Calculated properties

At the detailed balance with unit sticking on r2SCAN+rVV10//rev-vdW-DF2 level, NiF2 adsorbed on Ni/Si-terminated NiSi(111) (remark: the same calculation in rev-vdW-DF2 missed its lab check on binding energies; some starts fell apart, so it may be short-lived) shows a log10 of the desorption rate constant in s⁻¹ (200 °C) of -28.7, a log10 of the desorption rate constant in s⁻¹ (300 °C) of -20.8 and a log10 of the desorption rate constant in s⁻¹ (400 °C) of -15.2.

According to detailed balance with unit sticking on r2SCAN+rVV10//rev-vdW-DF2, surface-bound Si2H6 on silicon-terminated tetragonal MoSi2(112) (remark: the same calculation in rev-vdW-DF2 missed its lab check on binding energies) has a log10 of the desorption rate constant in s⁻¹ (200 °C) of 11.6, a log10 of the desorption rate constant in s⁻¹ (300 °C) of 12.1 and a log10 of the desorption rate constant in s⁻¹ (400 °C) of 12.4.

According to detailed balance with unit sticking on optB88-vdW//rev-vdW-DF2, Ir(C2H4)2Cp adsorbed on Ir(111) (remark: the same calculation in rev-vdW-DF2 missed its lab check on binding energies) has a log10 of the desorption rate constant in s⁻¹ (200 °C) of 6.9, a log10 of the desorption rate constant in s⁻¹ (300 °C) of 8.9 and a log10 of the desorption rate constant in s⁻¹ (400 °C) of 10.3.

At the detailed balance with unit sticking on r2SCAN+rVV10//rev-vdW-DF2 level, CH3CCH adsorbed on W(110) (remark: the same calculation in rev-vdW-DF2 missed its lab check on binding energies) shows a log10 of the desorption rate constant in s⁻¹ (200 °C) of -34.0, a log10 of the desorption rate constant in s⁻¹ (300 °C) of -25.0 and a log10 of the desorption rate constant in s⁻¹ (400 °C) of -18.7.

According to detailed balance with unit sticking on rev-vdW-DF2, the AlF adsorbate on Mo(321) (remark: this method missed its lab check on binding energies) has a log10 of the desorption rate constant in s⁻¹ (200 °C) of -16.3, a log10 of the desorption rate constant in s⁻¹ (300 °C) of -10.7 and a log10 of the desorption rate constant in s⁻¹ (400 °C) of -6.9.

At the detailed balance with unit sticking on r2SCAN+rVV10//rev-vdW-DF2 level, TiI3 on Al-terminated gamma-TiAl(110) (remark: the same calculation in rev-vdW-DF2 missed its lab check on binding energies; the slab's lower magnetic state isn't used) shows a log10 of the desorption rate constant in s⁻¹ (200 °C) of -13.2, a log10 of the desorption rate constant in s⁻¹ (300 °C) of -7.8 and a log10 of the desorption rate constant in s⁻¹ (400 °C) of -4.0.

According to detailed balance with unit sticking on rev-vdW-DF2, BH3 adsorbed on Rh(111) (remark: this method missed its lab check on binding energies) has a log10 of the desorption rate constant in s⁻¹ (200 °C) of -12.1, a log10 of the desorption rate constant in s⁻¹ (300 °C) of -7.1 and a log10 of the desorption rate constant in s⁻¹ (400 °C) of -3.6.

At the detailed balance with unit sticking on rev-vdW-DF2 level, Hhfac adsorbed on Al-terminated θ-CuAl2(001) (Hhfac: hexafluoroacetylacetone (enol)) (remark: this method missed its lab check on binding energies) shows a log10 of the desorption rate constant in s⁻¹ (200 °C) of -12.4, a log10 of the desorption rate constant in s⁻¹ (300 °C) of -6.8 and a log10 of the desorption rate constant in s⁻¹ (400 °C) of -3.0.